Simulation summary

Zr-alloyed CaTiO₃ perovskite with 1 Zr on the Ti sublattice per 8 formula units (at zero stress) was studied in HSE06 on r2SCAN+rVV10 geometries (remark: not checked against measurements), where its energy relative to 0.875 perovskite CaTiO3 + 0.125 perovskite CaZrO3 equals 37.5 meV per formula unit.